First-principles data

Task: estimate the r2SCAN result for Mo6RuAl [No. 200] (remark: doubtful).
Answer: electrical resistivity at 300 K 197.0 μΩ·cm

Task: estimate the MACE-MPA-0 (machine-learned potential) result for Ba3Sc4O9 [No. 148].
Answer: V/N 14.9 Å^3/atom

Q: What does PBEsol give for η-AuSn4 [No. 68] (-0.8% (010) biaxial strain)?
A: The lowest q = 0 optical phonon frequency ν_opt (minus sign if imaginary) is 32.79 cm^-1.

Q: What does HSE06+D3 give for Ca4ClF3At4 [No. 121]?
A: The V/N is 27.9 Å^3/atom.

Q: What does PBEsol give for Hf2SnSTe3Se2 [No. 1]?
A: The electronic DOS in a window of about ±0.4 eV centered on the Fermi energy is 0.307 states/eV per atom.

Task: estimate the N12 result for Ge2HfO4 [P42/mbc] (remark: doubtful).
Answer: direction-averaged hole mass m_h (harmonic mean) 1.779 mₑ

Q: What does SG4 give for TiPtAuCu [No. 119]?
A: The calculated energy band gap is 0.00 eV.

Q: What does optB88-vdW give for Ruddlesden-Popper K3Zn2F7?
A: The calculated energy band gap is 4.12 eV.

Task: estimate the r2SCAN result for ScTaN2O [Ima2].
Answer: heat of formation -2.07 eV/atom

Task: estimate the PBEsol result for double perovskite Ba2MgMoO6.
Answer: heat of formation -2.74 eV/atom

Task: estimate the HSE06 result for Pt3In4 [No. 65].
Answer: electronic DOS in a window of about ±0.2 eV centered on the Fermi energy 0.199 states/eV per atom

Q: What does r2SCAN give for ZnIn2ZrN4 [No. 82] (using the ZnSc2ZrN4 cell parameters) (remark: without LO-TO splitting)?
A: The maximum zone-center phonon frequency (no LO-TO splitting) is 708 cm^-1.